Computed values

r²SCAN run on Sc5CuZn4 (P4/mmm) finished: atomic volume = 18.2 A^3/atom
PET-OMat-S (machine-learned potential) run on CuCd2GaS4 (Cm), neutral Cd-on-Ga antisite, 32-atom cell, from the pure elements finished: formation energy = 0.31 eV
r²SCAN run on SrRh2O6 (P-31m) finished: length of lattice vector a = 5.183 angstrom, lattice parameter c = 5.339 angstrom, density = 5.206 g cm⁻³, average nearest-neighbor distance = 2.011 angstrom, minimum atomic pair distance r_min = 1.948 angstrom
GGA-PBEsol run on Ca2Ru2O7 (I4_1/amd), ruthenium-site tantalum (Ta_{Ru}), on 1 of 8 sublattice sites finished: average DOS within approximately ±0.4 eV of the Fermi level = 0.594 states/eV per atom